{"compound": "Hf2Si", "space_group": "I4/mcm", "system": "randomly placed Hf atoms on Si sites, 6.2 per 100 lattice sites, or 19% of the Si sites", "method": "r²SCAN on PBEsol geometries", "density of states at the Fermi level [states/(eV atom)]": 0.56}
{"compound": "underdense amorphous InGaZnO₄ of density 5.24 g/cm³", "system": "Ga atom (neighbours O at 1.75, 1.80 and 1.80 Å; nearest metal Zn at 2.78 Å; 2.29 Å from the defect) at an O vacancy (charge +2; the missing O was bonded to 2 Ga and 1 Zn; nearest metals Ga at 2.3 Å, Ga at 2.8 Å, Zn at 3.4 Å and In at 4.0 Å)", "method": "LAK on r²SCAN geometries", "remark": "such values missed their lab check; a learned potential made the glass", "⁷¹Ga quadrupole coupling C_Q (eQV_zz/h) [MHz]": 59.8, "quadrupolar asymmetry": 0.19}
{"compound": "vacancy-compensated antipolar Pbca-Hf₀.₅Zr₀.₅O₂ (6.25 cation% Gd, 3.12 cation% Si, 1.56% of O sites vacant)", "system": "σ = 0, single SQS configuration, Zr₁₅Hf₁₄Gd₂SiO₆₃", "method": "r2SCAN", "remark": "not checked against measurements", "energy relative to the polar orthorhombic Pca2_1 phase [meV per formula unit]": -1.2}
{"compound": "[Ni(OH)₃(H₂O)₃]− in water", "system": "distorted octahedral, triplet", "method": "B3LYP-D4/C-PCM with no outer waters", "maximum harmonic vibrational wavenumber [1/cm]": 3813}
{"compound": "oxygen vacancy in amorphous In–Ga–Zn–O (In:Ga:Zn = 4:2:3)", "system": "site average, O bonded to 1×Ga + 2×Zn", "method": "r2SCAN", "remark": "a learned potential made the glass; not checked against measurements", "relative site energy versus the average O site (q = +2) [eV]": -0.12}
{"compound": "rhombohedral barium titanate", "system": "Crᵢ center, each chemical potential set to the energy per atom of the pure element", "method": "rev-vdW-DF2 with HSE06 band edges", "remark": "a lower state may be missing; not checked against measurements", "energy of defect formation with the Fermi level at the gap centre [eV]": 1.76, "defect charge state q (EF at midgap) [e]": 2}
{"compound": "the gas-phase dissociative electron attachment e⁻ + BMe2(NSi2H6) → BMe(NSi2H6)⁻ (rearranged) + CH3", "method": "ωB97M-V//ωB97X-D3(BJ)", "remark": "not checked against measurements", "thermochemical reaction threshold ΔE(0 K) [eV]": 2.28}
{"compound": "reactant adduct in the vapor-phase protolysis step GaF₃ + HCOOH → Ga(HCOO)F₂ + HF", "system": "spin singlet", "method": "ωB97X-D3(BJ)", "S_rel (298 K, 1 bar, separated reactants as zero) [J/(mol K)]": -161.0, "Hirshfeld fragment charge (first reactant) [e]": -0.21}
{"compound": "unpassivated a-Al₂O₃ slab without adsorbates", "system": "reaction Hf(NMe2)4 → Hf(NMe2)3* + NMe2* (Hf(NMe2)4 = tetrakis(dimethylamido)hafnium) at a full inhibitor layer of (dimethylamino)trimethylsilane (bound by SiMe3(NMe2) → SiC4H12N* + CH3*; 0.9 per nm²), 1.11 nm² surface unit cell, gas-phase pressure of 10 Pa", "method": "transition-state theory on rev-vdW-DF2//r²SCAN+rVV10", "remark": "not checked against measurements; an unconfirmed saddle; one patch of a glass that a learned potential made; with estimated vibrations", "log10 of the first-order rate constant for reaction of the adsorbed species, in s⁻¹, at 250 °C": -6.9}
{"compound": "perovskite BaZrO3", "system": "(001) film at 0% biaxial strain, space group I4/mcm, pseudocubic axes a ≤ b", "method": "PBEsol on r²SCAN+rVV10 geometries", "remark": "this method missed its lab check; its symmetry isn't settled", "electronic dielectric constant along a": 4.93, "electronic dielectric constant ε∞ along b": 4.93, "optical dielectric constant along the c axis": 4.94}
{"compound": "reaction MoCp2Cl2* + H* → MoCp2Cl* + HCl* on Mo(110)", "method": "harmonic transition-state theory on rev-vdW-DF2", "remark": "this method missed its lab check on barriers; the barrier may be far too high, as the path may not begin at the reactant's lowest pose; probably too high; only an estimate, as no saddle converged", "base-10 logarithm of the per-site forward rate constant in s⁻¹ at 200 °C and unit coverages": -19.8, "base-10 logarithm of the per-site forward rate constant in s⁻¹ at 300 °C and unit coverages": -13.7, "base-10 logarithm of the per-site forward rate constant in s⁻¹ at 400 °C and unit coverages": -9.4, "300 °C reverse rate constant per site at unit coverages, log10(k/s⁻¹)": -22.0}
{"compound": "[VO₂Cl₂]− in water", "system": "tetrahedral configuration, multiplicity 1", "method": "ωB97M-V/SMD//B3LYP-D4 with 12 explicit outer waters", "combined IAO charge of all outer-sphere H2O molecules [e]": -0.19}
{"compound": "AlAuSc", "space_group": "P6̄2c", "system": "structure optimized with r2SCAN", "method": "PBEsol + Boltzmann transport with a constant mean free path", "remark": "not checked against measurements", "three-axis-averaged transverse orbital Δρ/ρ(0) at Bℓ = 100 T nm (ℓ the mean free path) [%]": 3.2, "three-axis-averaged transverse orbital Δρ/ρ(0) at Bℓ = 1000 T nm (ℓ the mean free path) [%]": 40, "longitudinal orbital magnetoresistance Δρ/ρ at Bℓ = 100 T nm, averaged over three axes [%]": 0.87, "longitudinal orbital magnetoresistance Δρ/ρ at Bℓ = 1000 T nm, averaged over three axes [%]": 8.6}
{"compound": "gaseous HfCp2Cl2", "system": "name: dichlorobis(cyclopentadienyl)hafnium", "method": "ωB97M-V without VV10//ωB97X-D3(BJ)", "remark": "not checked against measurements", "α_iso (static, electronic) [Å3]": 24.4}
{"compound": "4H-SiC", "space_group": "P63mc", "system": "C on Si's site next to interstitial O, 4H polytype, charge 0, C1 symmetry, local vibrational mode: the 5th highest of 6, in a phonon gap", "method": "r2SCAN", "modal kinetic energy fraction (one C at 1.69 Å from the defect C)": 0.20, "modal kinetic energy fraction (one C at 1.70 Å from the defect C)": 0.16, "fractional contribution of the defect's carbon atom to the kinetic energy of the mode": 0.16, "modal kinetic energy fraction (one C at 1.64 Å from the defect C)": 0.06, "squared amplitude of the normalized mass-weighted eigenvector on a Si atom 1.61 Å from the defect O": 0.04, "fractional contribution of the defect's oxygen atom to the kinetic energy of the mode": 0.03}
{"compound": "the transition state of the gas-phase reaction Si(CH3)2(N(CH3)2)2 + cyclo[NHSiH2NHSiH2] → Si(CH3)2(N(CH3)2)(NHSiH2NHSiH2N(CH3)2)", "system": "singlet path; second reactant: a molecular model of a silazane ring of two Si; surface modeled: silicon nitride", "method": "ωB97X-D3(BJ)", "Si-N distance (shorter breaking bond) [Å]": 2.26, "Si-N Mayer bond order (shorter breaking bond)": 0.39, "Si-N distance (longer breaking bond) [Å]": 2.30, "Si-N Mayer bond order (longer breaking bond)": 0.35, "Si-N distance (shorter forming bond) [Å]": 1.81, "Si-N Mayer bond order (shorter forming bond)": 0.83}
{"compound": "5-layer stack of WSe2 in AbA BcB CaC AbA CaC stacking", "system": "stacking order: bottom → top, anions: uppercase", "method": "r²SCAN+rVV10", "remark": "not checked against measurements", "interlayer E_bind (per interface) [meV/Å^2]": 21.88}
{"compound": "wurtzite AlN with Nd on 8.33% of the cation sites", "system": "stress-free, one quasi-random Al44Nd4N48 cell", "method": "HSE06", "remark": "this method missed its lab check; 4f levels left out", "calculated energy gap (counting any defect levels) [eV]": 4.58}
{"compound": "isolated Kr⁰–W⁰ atom pair", "system": "lowest-energy electronic solution found, vs. two non-interacting atoms", "method": "scalar-relativistic r²SCAN", "remark": "not checked against measurements", "interaction potential at an internuclear distance of 0.35 Å [eV]": 9072.5, "interaction potential at an internuclear distance of 0.4 Å [eV]": 6210.6, "interaction potential at an internuclear distance of 0.45 Å [eV]": 4384.1, "interaction potential at an internuclear distance of 0.5 Å [eV]": 3138.2, "interaction potential at an internuclear distance of 0.6 Å [eV]": 1643.4, "interaction potential at an internuclear distance of 0.7 Å [eV]": 925.7}
{"compound": "detachment of acac from SiH in SiHOC(CH₃)(CHC(CH₃)(O))* on Rh(211), with both fragments remaining adsorbed", "system": "acac: acetylacetonate", "method": "harmonic transition-state theory on rev-vdW-DF2", "remark": "this method missed its lab check on barriers", "300 °C reverse rate constant per site at unit coverages, log10(k/s⁻¹)": 6.5}
{"compound": "gas-phase dissociation Ge(CH2tBu)Cl3 → GeCl3 + CH2tBu", "method": "B2GP-PLYP-D3(BJ)//ωB97X-D3(BJ)", "remark": "not checked against measurements", "BDE(0 K) [eV]": 3.31}
{"compound": "RhCl(PF₃)₂ + SiH₂Cl₂ → Rh(SiHCl₂)(PF₃)₂ + HCl (silylation, gas phase)", "method": "ωB97M-V//ωB97X-D3(BJ)", "remark": "not checked against measurements", "298 K enthalpy of the transition structure for elementary step 1 of 2 on the singlet PES relative to infinitely separated reactants [kJ mol⁻¹]": -87.0}
{"compound": "gas-phase reaction GaH2(OEt) → GaH3 + MeCHO", "method": "CCSD(T)//PBE0-D3(BJ)", "remark": "not checked against measurements; the saddle lies below the separated products", "HTS − H_reactants at 298 K, single step [kJ mol⁻¹]": 127.6}
{"compound": "amorphous HfO2 with 6.7 OH per nm²", "system": "reaction [C4H10N]* + HfCl4 → Cl* + [C4H10N]HfCl3 at a full inhibitor layer of butylamine (bound by BuNH2 + OH* → C4H10N* + H2O; 4.2 per nm²), less one molecule per cell,, 1.19 nm² cell", "method": "ωB97M-V//r²SCAN+rVV10", "remark": "not checked against measurements; one patch of a glass that a learned potential made", "net reaction energy with reactants and products at infinite separation [eV]": -0.21}